Cr3MoO28P8Zn4 (P1) by r²SCAN+U => cell volume per atom 11.3 Å3/atom